DFT results

heavily sulfur-doped ZnO (P63mc, 2.78% of the oxygen replaced, 1.2×10²¹ dopant atoms/cm³), periodic dopants in charge state q = 0, undoped lattice parameters from r2SCAN, w/o SOC by TASK on r²SCAN geometries (remark: not checked against measurements) => dopant-induced energy shift of the lowest-lying state split from the valence-band edge -0.246 eV, spectral weight (SW) of the lowest of the levels split from the top of the valence band 11 %, energy of the second-lowest VBM-derived level in the doped crystal relative to the undoped VBM 0.093 eV, VBM spectral weight (second split component from the bottom) 83 %
tetragonal (P42/nmc) HfO2 with Al on 12.5% of the cation sites and compensating vacancies on 3.12% of the O sites, with the dopants clustered on neighbouring sites, Hf28Al4O62 supercell, cell shape and volume relaxed to zero stress by r²SCAN+rVV10 (remark: the tetragonal cell is distorted, and is tetragonal only on average) => mass density 9.654 g/cc, effective polar phonon frequency 259 cm^-1